Calculated properties

RPBE run on yttrium nickel borocarbide (YNi2B2C) (space group No. 139) (remark: doubtful: it includes the strain energy of another functional's geometry) finished: formation energy = -0.53 eV per atom
r²SCAN run on (10-11)-oriented GeSb2Se2Te2 surface (space group No. 166), slab thickness = 10.6 Å finished: electron affinity = 4.39 eV
r²SCAN run on magnesium plumbide (Mg2Pb) (space group No. 225), Al substituting for Pb, 25% Al substitution finished: lattice constant a = 6.780 Å, mean distance from the doped site to its 8 nearest neighbours = 2.859 Å, change in volume per atom = -1.902 %
DFT-LDA run on CdI2-type manganese(II) iodide, two-dimensional structure, layer count 2 (remark: not the ground state) finished: cleavage energy = 0.14 J/m²
HSE run on zinc sulfide (ZnS) (space group No. 160), As substituting for S (site 1 of 3), on 1 of 12 sublattice sites finished: calculated widest gap near the Fermi level = 2.744 eV, calculated gap between filled and empty levels = 0.000 eV [experiment: undoped ZnS (zinc blende, F-43m): band gap = 3.68 eV (direct, bulk)]
PET-MAD-S 1.6 (machine-learned potential) run on AuCuSn8 (space group No. 21) finished: bulk modulus = 54 GPa
HSE run on (100)-oriented PbGeSSe surface (space group No. 31), slab thickness = 8.1 Å finished: ionization potential = 5.05 eV
GGA-PBEsol run on SnCSi10 (space group No. 6) finished: calculated band gap = 0.00 eV
PET-OMat-S (machine-learned potential) run on YVAl6 (space group I4mm) finished: bulk modulus = 88 GPa
GGA-PBEsol run on lithium scandate (LiScO2) (space group No. 92), (001) slab, slab thickness = 8.2 Å finished: ionization potential = 5.07 eV
GGA-PBE run on ordered K0.5Li0.5Ag3Se2 (space group No. 8) (remark: doubtful: it includes the strain energy of another functional's geometry) finished: formation energy = -0.34 eV per atom
AM05 run on In3AlNP3 (space group No. 38), neutral In vacancy (next to 2 N and 2 P), 32-atom cell, chemical potentials of the pure elements (remark: doubtful: it includes the strain energy of another functional's geometry) finished: formation energy = 4.13 eV
r²SCAN run on Cu2ZnGeTe4 (space group I-42m) finished: calculated widest gap near the Fermi level = 0.254 eV, calculated gap between filled and empty levels = 0.000 eV
GGA-PBEsol run on (110)-oriented Li4CaN2 surface (space group No. 141), slab thickness = 6.6 Å finished: mean distance to the nearest neighbour = 1.947 Å, distance between the film's outermost nuclei = 5.216 Å, shortest distance between two atoms = 1.810 Å
DFT-LDA run on (010)-oriented K2AgTaS4 surface (space group No. 70), slab thickness = 13.5 Å finished: electron affinity = 3.27 eV
r²SCAN run on Zn3Al5 (space group No. 10), Mg substituting for Zn (next to 8 Al and 4 Zn), on 1 of 12 sublattice sites (remark: doubtful: the k-mesh, or the interpolation on it, may be too coarse) finished: density of states within about 0.4 eV of the Fermi level = 0.302 states/eV per atom